When tetragonal Hg<sub>4</sub>SSe<sub>2</sub>Te (space group No. 115) (fixed Cd<sub>4</sub>SSe<sub>2</sub>Te cell) is calculated with GAM (remark: without LO-TO splitting), the highest-frequency Γ mode without LO–TO splitting is 201 cm-1.

When orthorhombic CSi<sub>2</sub>Sn (space group No. 42) ((001) in-plane biaxial strain of +2.4%) is calculated with r2SCAN, the strain energy is 13.71 meV/atom and the ⟨σ<sub>∥</sub>⟩ (tension positive) is 4.787 GPa.